{"formula": "ZnHgSTe", "sg": "Pmm2", "case": "+4.5% [100]/[001] shear strain", "xc": "r2SCAN", "wavenumber of the lowest-lying optical phonon at the Brillouin zone centre (negative if imaginary) [cm⁻¹]": 31.89}